DFT results

formula, space group, functional, result
IrMg3Rh2Sn3, P-62m, DFT (r2SCAN), bare Drude plasma energy 3.77 eV; lowest bare plasma energy over all polarisations 3.19 eV; lowest plasmon energy 16.68 eV; solar absorptivity of the opaque material 47 %; fraction of daylight transmitted by a 10-nm-thick film 32 %; width of the hyperbolic region 0.00 eV
Ce2O6Pa, P-3m1, DFT (r2SCAN), bare Drude plasma energy 0.36 eV; lowest bare plasma energy over all polarisations 0.13 eV; lowest plasmon energy 0.25 eV; interband threshold energy E_ib 3.36 eV; optical transparency window width ΔE above the plasmon 3.11 eV; solar absorptivity of the opaque material 83 %